Computed values

Crystal; System; Method; Remark; C-H bond distance [Å]; Shortest C–C bond length [Å]; Largest bond length d(C–C) [Å]; C-Zr bond distance [Å]; Vertical distance above the highest heavy atom of the adsorbate-free surface [Å]
α-cristobalite SiO2(101) surface with 4.9 single silanol groups per nm²; "C atom (in C7H12NZr; bonded to H, 2 C and Zr; one of 5 alike) of the adsorbed product of the step O-Zr(C5H5)(NMe2)2* → O-ZrH(C5H5)(NMe2)* + MeN=CH2 (earlier: ZrCp(NMe2)3 binds at O-H and loses NMe2 as HNMe2), surface coverage 0.61 nm⁻²"; r2SCAN+rVV10; the product may have lower forms; 1.08; 1.41; 1.42; 2.52; 1.8